First-principles data

Q: What does GGA-PBEsol give for HfGeSe4 in I41/a (+2.4% uniaxial strain along [100]) (remark: without LO-TO splitting)?
A: The top zone-centre optical mode is 243 cm^-1.

Task: estimate the HSE06 result for TlBa₂SbO₆ in I4/m (P = 4 GPa) (remark: without LO-TO splitting).
Answer: top zone-centre optical mode 759 cm^-1